First-principles data

Q: What does rev-vdW-DF2 give for MgO$_{6}$Si$_{2}$Sn [No. 148]?
A: The enthalpy of formation is -2.48 eV per atom.

Q: What does PBEsol give for the Zr-Pt-Cu compound Zr$_{4}$PtCu [No. 97] ((100) in-plane biaxial strain of -2%)?
A: The calculated E$_{g}$ is 0.00 eV.

Q: What does r²SCAN give for tantalum nickel boride (TaNi$_{2}$B$_{4}$) [No. 71]?
A: The Debye characteristic temperature from elastic data is 636.6 K.

Q: What does PET-MAD-S 1.6 (machine-learned potential) give for the Ca-Nb-Au compound Ca$_{3}$NbAu$_{4}$ [No. 123]?
A: The Voigt–Reuss–Hill shear modulus is 20.57 GPa, the polycrystalline Young's modulus (Hill) is 56.12 GPa, the elastic stiffness constant C$_{11}$ is 81.58 GPa, the elastic stiffness constant C$_{12}$ is 67.76 GPa, the elastic stiffness constant C$_{13}$ is 55.43 GPa and the elastic stiffness constant C$_{33}$ is 98.51 GPa.

Task: estimate the r2SCAN+rVV10 result for tungsten molybdenum telluride (WMo$_{2}$Te$_{6}$) [No. 12].
Answer: minimum first-shell coordination distance d$_{min}$ of Mo 2.591 Å and longest Mo–neighbour distance in the first coordination sphere 3.127 Å

Task: estimate the r²SCAN result for AuBiS2 [R-3m] (on the lattice of AgBiS2).
Answer: density of states within about 0.2 eV of the Fermi energy 0.112 states/eV per atom

Task: estimate the PBEsol result for silver indium hydride (AgIn$_{2}$H$_{7}$) [No. 166].
Answer: density of states within about 0.2 eV of the Fermi energy 0.206 states/eV per atom

Task: estimate the AM05 result for Zr4NiGaN2 [P-6m2] (+1.5% biaxial strain in the (0001) plane).
Answer: density of states within about 0.2 eV of the Fermi energy 0.686 states/eV per atom

Q: What does PET-OMat-S+D3(BJ) (machine-learned potential) give for Cd$_{5}$MgSTe$_{5}$ [No. 8]?
A: The lowest zone-center optical phonon frequency (negative if imaginary) is 30.76 cm⁻¹.

Task: estimate the r²SCAN result for C$_{3}$SiTa$_{3}$V [No. 160].
Answer: calculated density 11.37 g/cm3, mean nearest-neighbour (NN) spacing 2.231 Å, unit-cell edge length a 3.076 Å, length of lattice vector c 35.19 Å and average of the 6 shortest interatomic distances from the V site 2.134 Å

Task: estimate the revTPSS result for the Sn-Ni-Au-In compound SnNi$_{3}$Au$_{3}$In$_{3}$ [No. 156] (remark: doubtful: it includes the strain energy of another functional's geometry).
Answer: enthalpy of formation 0.00 eV per atom

Q: What does HSE06 give for the Mn-Ni compound MnNi$_{7}$ [No. 225] (at 16 GPa)?
A: The calculated E$_{g}$ is 0.00 eV.